* D022 VPd3 in I4/mmm: DFT-PBEsol (remark: not the ground state) net moment 0.09 μB/atom